- freestanding (110)-oriented tetragonal ZrO₂ (P42/nmc) thin film with a thickness of 6 cation layers, indexing cell: 3.6 × 3.6 × 5.2 Å, surface substitution: O → 2 Cl, count on each face: 1 per 26 Å² cell: HSE06 on r2SCAN+rVV10 geometries (remark: not checked against measurements; the bare film is only metastable; it may have no barrier to the lower form; only metastable) total-energy change per oxygen atom of the bare film replaced by 2 Cl, with uptake of HCl and release of H₂O (exothermic if negative) -1.239 eV, ionisation potential shift relative to the clean slab (measured from the bulk valence band maximum, averaged over the two faces) 0.91 eV
- freestanding (001)-oriented tetragonal Hf₀.₅Zr₀.₅O₂ (P42/nmc) thin film with a thickness of 6 cation layers, Miller indices referred to a 3.6 × 3.6 × 5.2 Å cell, alternating Hf and Zr planes, 1 O replaced by NH per 26 Å² cell on each surface: r2SCAN on r2SCAN+rVV10 geometries (remark: not checked against measurements; the bare film is only metastable; it may have no barrier to the lower form; only metastable) formation energy per NH replacing one O of the pristine slab, using NH₃ and producing H₂O (negative if favorable) 1.072 eV
- unsupported 8-cation-layer (101) slab cleaved from ferroelectric o-HfO₂ (Pca21), P along c, adsorption of 2 OH⁻ on the P+ surface and 2 H⁺ on the P− surface per 36 Å²: r2SCAN on r2SCAN+rVV10 geometries (remark: not checked against measurements; includes the effect of the field from its faces' net charge; the bare film is only metastable) energy of reaction of the pristine film with H₂O, per charge pair formed on its faces (negative if exothermic) -2.262 eV